DFT results

HSE06@PBE gives a sheet of Bi2Te2Se in R-3m (3 layers) a calculated smallest direct gap of 0.609 eV. When bulk Bi2Te2Se (R-3m) is measured, the band gap is 0.3 eV.
DFT (PBEsol) predicts that Be2AlNi3 in P-3m1 has a formation energy of -0.49 eV/atom.
TPSS predicts that Ta5Si3 in Fmmm has a density of states within about 0.4 eV of the Fermi level of 0.371 states/eV per atom.
PBE+D3(BJ) gives a two-dimensional crystal of MoSeTe in P-3m1 (1 layer) (remark: doubtful) an electron affinity of 3.38 eV.
rev-vdW-DF2 gives a sheet of NbWReS6 in Cm (1 layer) (remark: doubtful: it includes the strain energy of another functional's geometry) a formation energy of -0.96 eV/atom.
optB86b-vdW gives Ru2PtNi(110) surface in Pmmm (8.7 Å film) (remark: doubtful: it includes the strain energy of another functional's geometry) a surface energy of 2.39 J/m2.
DFT (PBE) gives GaAlPSb(11-20) surface in R3m (4.1 Å film) an electron affinity of 3.68 eV.
DFT (PBEsol) predicts that Fe3Ni2(100) surface in C2/m (11.3 Å film) has a density of states within about 0.2 eV of the Fermi level of 1.028 states/eV per atom and a largest spin moment on one atom of 2.603 μB.